Computed values

Ge₆SSe₃Te₂ in Pmm2, orthorhombic by SevenNet-0 (machine-learned potential) -> lowest zone-center optical phonon frequency (negative if imaginary) -115.7 1/cm
WO3 in Pbcn, -1% uniaxial strain along [100] by HSE -> lowest zone-center optical phonon frequency (negative if imaginary) 43.32 1/cm
half-Heusler AsCoTi in F-43m, cubic by optB88-vdW -> lowest zone-center optical phonon frequency (negative if imaginary) 248.0 1/cm
BCLa₄Pd₂Zn₂ in I4/mmm, tetragonal, -1.2% uniaxial strain along [100] by PET-MAD-S 1.6 (machine-learned potential) -> lowest zone-center optical phonon frequency (negative if imaginary) 26.10 1/cm
Ba₂LaO₆Ta in Fm-3m, cubic by PET-OMat-S (machine-learned potential) -> lowest zone-center optical phonon frequency (negative if imaginary) -126.5 1/cm
dizirconium silicide (Zr₂Si) in I4/mcm, tetragonal by PET-MAD-S 1.6 (machine-learned potential) -> lowest zone-center optical phonon frequency (negative if imaginary) 142.8 1/cm
Ga2TeSSe in Cc by GGA-PBEsol -> lowest zone-center optical phonon frequency (negative if imaginary) 44.32 1/cm, average electronic part of the relative permittivity 6.858, orientationally averaged refractive index in the long-wavelength limit 2.619
GaSc₃Zn₂ in P-3m1, trigonal, +0.8% biaxial strain in the (0001) plane by HSE -> lowest zone-center optical phonon frequency (negative if imaginary) 105.9 1/cm
InAl4N3As2 in R3m, on the lattice of InGa4N3As2 by MACE-MPA-0 (machine-learned potential) -> lowest zone-center optical phonon frequency (negative if imaginary) 48.29 1/cm
Ag₂CuIn in Imm2, orthorhombic by GGA-PBEsol -> lowest zone-center optical phonon frequency (negative if imaginary) 94.72 1/cm, λ 0.350, average distance an electron travels between collisions at room temperature 15.75 nm
Cd3Hg2Se5 in I-4m2, +1% uniaxial strain along [100] by r²SCAN -> lowest zone-center optical phonon frequency (negative if imaginary) 17.77 1/cm
In3Ga2P3As2 in Imm2, -1% biaxial strain in the (001) plane by r²SCAN -> lowest zone-center optical phonon frequency (negative if imaginary) 50.84 1/cm